DFT results

C₂₄H₃₄O₆ (C2, No. 5) | r2SCAN+rVV10 shifted to the HSE06 gap | direct absorption edge (α = 1 μm⁻¹) 4.87 eV | theoretical absorption edge offset above E_g 0.05 eV | direct absorption edge (α = 10 μm⁻¹) 4.89 eV | 589 nm absorption coefficient due to k-conserving transitions 0.00 per μm | theoretical maximum power conversion efficiency of a 0.5 μm thick solar cell from direct absorption 0.0 %
ZnCoGeO₄ (P4₁22, No. 91) | r2SCAN+U shifted to the HSE06 gap | direct absorption edge (α = 1 μm⁻¹) 4.29 eV | theoretical absorption edge offset above E_g 0.85 eV | direct absorption edge (α = 10 μm⁻¹) 4.94 eV | 589 nm absorption coefficient due to k-conserving transitions 0.00 per μm | theoretical maximum power conversion efficiency of a 0.5 μm thick solar cell from direct absorption 0.0 %
K5BrCl4 (R-3m) | r2SCAN+rVV10 shifted to the HSE06 gap | direct absorption edge (α = 1 μm⁻¹) 6.02 eV | theoretical absorption edge offset above E_g 0.13 eV | direct absorption edge (α = 10 μm⁻¹) 7.07 eV | 589 nm absorption coefficient due to k-conserving transitions 0.00 per μm | theoretical maximum power conversion efficiency of a 0.5 μm thick solar cell from direct absorption 0.0 %
K2Pb(SeO4)2 (R-3m) | r2SCAN shifted to the HSE06 gap+SOC | direct absorption edge (α = 1 μm⁻¹) 5.36 eV | theoretical absorption edge offset above E_g 0.40 eV | direct absorption edge (α = 10 μm⁻¹) 5.36 eV | 589 nm absorption coefficient due to k-conserving transitions 0.00 per μm | theoretical maximum power conversion efficiency of a 0.5 μm thick solar cell from direct absorption 0.0 %
K₅HCl₄ (Immm, No. 71) | r2SCAN+rVV10 shifted to the HSE06 gap | direct absorption edge (α = 1 μm⁻¹) 5.32 eV | theoretical absorption edge offset above E_g 0.49 eV | direct absorption edge (α = 10 μm⁻¹) 5.49 eV | 589 nm absorption coefficient due to k-conserving transitions 0.00 per μm | theoretical maximum power conversion efficiency of a 0.5 μm thick solar cell from direct absorption 0.0 %
SrMnTaO5 (C2/c) | r2SCAN+U shifted to the HSE06 gap | direct absorption edge (α = 1 μm⁻¹) 2.96 eV | theoretical absorption edge offset above E_g 0.07 eV | direct absorption edge (α = 10 μm⁻¹) 3.18 eV | 589 nm absorption coefficient due to k-conserving transitions 0.00 per μm | theoretical maximum power conversion efficiency of a 0.5 μm thick solar cell from direct absorption 4.8 %
LiAg2PS4 (I-42m) | r2SCAN shifted to the HSE06 gap | direct absorption edge (α = 1 μm⁻¹) 3.03 eV | theoretical absorption edge offset above E_g 0.27 eV | direct absorption edge (α = 10 μm⁻¹) 3.73 eV | 589 nm absorption coefficient due to k-conserving transitions 0.00 per μm | theoretical maximum power conversion efficiency of a 0.5 μm thick solar cell from direct absorption 3.8 %
Ag3(AsF6)Cl2 (C2/m) | r2SCAN shifted to the HSE06 gap | direct absorption edge (α = 1 μm⁻¹) 4.33 eV | theoretical absorption edge offset above E_g 1.04 eV | direct absorption edge (α = 10 μm⁻¹) 5.19 eV | 589 nm absorption coefficient due to k-conserving transitions 0.00 per μm | theoretical maximum power conversion efficiency of a 0.5 μm thick solar cell from direct absorption 0.2 %
KTl2BrF2 (P21/m) | r2SCAN+rVV10 shifted to the HSE06 gap | direct absorption edge (α = 1 μm⁻¹) 3.80 eV | theoretical absorption edge offset above E_g 0.31 eV | direct absorption edge (α = 10 μm⁻¹) 4.02 eV | 589 nm absorption coefficient due to k-conserving transitions 0.00 per μm | theoretical maximum power conversion efficiency of a 0.5 μm thick solar cell from direct absorption 0.2 %
strontium neodymium aluminum oxide (SrNdAl₃O₇) (Cmm2, No. 35) | r2SCAN shifted to the HSE06 gap (remark: 4f levels left out) | direct absorption edge (α = 1 μm⁻¹) 6.26 eV | theoretical absorption edge offset above E_g 0.29 eV | direct absorption edge (α = 10 μm⁻¹) 7.04 eV | 589 nm absorption coefficient due to k-conserving transitions 0.00 per μm | theoretical maximum power conversion efficiency of a 0.5 μm thick solar cell from direct absorption 0.0 %
ErScO2Se (P21/m) | r2SCAN shifted to the HSE06 gap (remark: 4f levels left out) | direct absorption edge (α = 1 μm⁻¹) 3.80 eV | theoretical absorption edge offset above E_g 0.50 eV | direct absorption edge (α = 10 μm⁻¹) 4.37 eV | 589 nm absorption coefficient due to k-conserving transitions 0.00 per μm | theoretical maximum power conversion efficiency of a 0.5 μm thick solar cell from direct absorption 0.2 %
lithium cobalt manganese oxide (Li₃CoMnO₅) (C2/m, No. 12) | r2SCAN+U shifted to the HSE06 gap | direct absorption edge (α = 1 μm⁻¹) 3.75 eV | theoretical absorption edge offset above E_g 0.04 eV | direct absorption edge (α = 10 μm⁻¹) 4.25 eV | 589 nm absorption coefficient due to k-conserving transitions 0.00 per μm | theoretical maximum power conversion efficiency of a 0.5 μm thick solar cell from direct absorption 0.4 %
C11H9AgCl4N2O2 (P21) | r2SCAN+rVV10 shifted to the HSE06 gap | direct absorption edge (α = 1 μm⁻¹) 3.53 eV | theoretical absorption edge offset above E_g 0.00 eV | direct absorption edge (α = 10 μm⁻¹) 4.64 eV | 589 nm absorption coefficient due to k-conserving transitions 0.00 per μm | theoretical maximum power conversion efficiency of a 0.5 μm thick solar cell from direct absorption 0.7 %
rubidium strontium chloride (Rb₂SrCl₄) (Pbam, No. 55) | r2SCAN+rVV10 shifted to the HSE06 gap | direct absorption edge (α = 1 μm⁻¹) 6.44 eV | theoretical absorption edge offset above E_g 0.08 eV | direct absorption edge (α = 10 μm⁻¹) 7.48 eV | 589 nm absorption coefficient due to k-conserving transitions 0.00 per μm | theoretical maximum power conversion efficiency of a 0.5 μm thick solar cell from direct absorption 0.0 %
Cs6Br2ClF3 (C2/m) | r2SCAN+rVV10 shifted to the HSE06 gap | direct absorption edge (α = 1 μm⁻¹) 5.87 eV | theoretical absorption edge offset above E_g 0.13 eV | direct absorption edge (α = 10 μm⁻¹) 6.56 eV | 589 nm absorption coefficient due to k-conserving transitions 0.00 per μm | theoretical maximum power conversion efficiency of a 0.5 μm thick solar cell from direct absorption 0.0 %
CaPbBr4 (P2/m) | r2SCAN shifted to the HSE06 gap+SOC | direct absorption edge (α = 1 μm⁻¹) 3.63 eV | theoretical absorption edge offset above E_g 0.10 eV | direct absorption edge (α = 10 μm⁻¹) 3.81 eV | 589 nm absorption coefficient due to k-conserving transitions 0.00 per μm | theoretical maximum power conversion efficiency of a 0.5 μm thick solar cell from direct absorption 0.7 %
Cs₂TlSbF₆ (R3, No. 146) | r2SCAN shifted to the HSE06 gap+SOC | direct absorption edge (α = 1 μm⁻¹) 4.51 eV | theoretical absorption edge offset above E_g 0.03 eV | direct absorption edge (α = 10 μm⁻¹) 5.03 eV | 589 nm absorption coefficient due to k-conserving transitions 0.00 per μm | theoretical maximum power conversion efficiency of a 0.5 μm thick solar cell from direct absorption 0.0 %
Cs₄ZnGe₂O₇ (P1̄, No. 2) | r2SCAN shifted to the HSE06 gap | direct absorption edge (α = 1 μm⁻¹) 4.92 eV | theoretical absorption edge offset above E_g 0.91 eV | direct absorption edge (α = 10 μm⁻¹) 5.91 eV | 589 nm absorption coefficient due to k-conserving transitions 0.00 per μm | theoretical maximum power conversion efficiency of a 0.5 μm thick solar cell from direct absorption 0.0 %
silver tantalum fluoride (AgTaF₆) (R3̄, No. 148) | r2SCAN shifted to the HSE06 gap | direct absorption edge (α = 1 μm⁻¹) 5.57 eV | theoretical absorption edge offset above E_g 0.15 eV | direct absorption edge (α = 10 μm⁻¹) 5.58 eV | 589 nm absorption coefficient due to k-conserving transitions 0.00 per μm | theoretical maximum power conversion efficiency of a 0.5 μm thick solar cell from direct absorption 0.0 %
Ba2Cu(BO3)2 (C2/m) | r2SCAN shifted to the HSE06 gap | direct absorption edge (α = 1 μm⁻¹) 3.95 eV | theoretical absorption edge offset above E_g 0.08 eV | direct absorption edge (α = 10 μm⁻¹) 3.95 eV | 589 nm absorption coefficient due to k-conserving transitions 0.00 per μm | theoretical maximum power conversion efficiency of a 0.5 μm thick solar cell from direct absorption 0.0 %
PbPmInBr6 (P-31c) | r2SCAN+rVV10 shifted to the HSE06 gap (remark: 4f levels left out) | direct absorption edge (α = 1 μm⁻¹) 3.82 eV | theoretical absorption edge offset above E_g 0.10 eV | direct absorption edge (α = 10 μm⁻¹) 3.92 eV | 589 nm absorption coefficient due to k-conserving transitions 0.00 per μm | theoretical maximum power conversion efficiency of a 0.5 μm thick solar cell from direct absorption 0.2 %
sodium calcium uranium chloride (Na₂CaUCl₈) (P2/m, No. 10) | r2SCAN+U shifted to the HSE06 gap | direct absorption edge (α = 1 μm⁻¹) 3.82 eV | theoretical absorption edge offset above E_g 0.59 eV | direct absorption edge (α = 10 μm⁻¹) 5.27 eV | 589 nm absorption coefficient due to k-conserving transitions 0.00 per μm | theoretical maximum power conversion efficiency of a 0.5 μm thick solar cell from direct absorption 0.4 %
CuZnF5 (P21/c) | r2SCAN shifted to the HSE06 gap | direct absorption edge (α = 1 μm⁻¹) 3.52 eV | theoretical absorption edge offset above E_g 0.10 eV | direct absorption edge (α = 10 μm⁻¹) 3.66 eV | 589 nm absorption coefficient due to k-conserving transitions 0.00 per μm | theoretical maximum power conversion efficiency of a 0.5 μm thick solar cell from direct absorption 1.2 %
copper scandium chromium oxide (Cu₂ScCrO₄) (P3̄m1, No. 164) | r2SCAN+U shifted to the HSE06 gap | direct absorption edge (α = 1 μm⁻¹) 3.60 eV | theoretical absorption edge offset above E_g 0.50 eV | direct absorption edge (α = 10 μm⁻¹) 3.67 eV | 589 nm absorption coefficient due to k-conserving transitions 0.00 per μm | theoretical maximum power conversion efficiency of a 0.5 μm thick solar cell from direct absorption 0.7 %